DFT results

## LaMnNP (P4/nmm, tetragonal), antiferromagnetic order between adjacent (110) planes
LDA results
remark: doubtful: it includes the strain energy of another functional's geometry
energy relative to the FM-initialized state: -47.89 meV per Mn atom

## Li2SiTe3 (Imm2, orthorhombic)
MS-B86bl results
directionally averaged hole effective mass (harmonic mean): 0.751 m_e

## PtPdGeSi (Pm), +2% uniaxial strain along [001], other dimensions held
AM05 results
density of states within about 0.2 eV of the Fermi energy: 0.278 states/eV per atom

## AuNiS2 (gold nickel sulfide) (P2/c, monoclinic)
r2SCAN results
V/N: 16.9 Å^3/atom